MACE-MPA-0 (machine-learned potential) predicts that cubic Ca<sub>3</sub>NSb (space group Pm-3m, cubic) (remark: without LO-TO splitting) has a highest-frequency Γ mode without LO–TO splitting of 291 1/cm.
GGA-PBEsol gives tetragonal Ba<sub>2</sub>HgZnO<sub>4</sub> (space group P4/mmm, tetragonal) (biaxially strained by -2% in the (001) plane) a calculated band gap of 0.00 eV.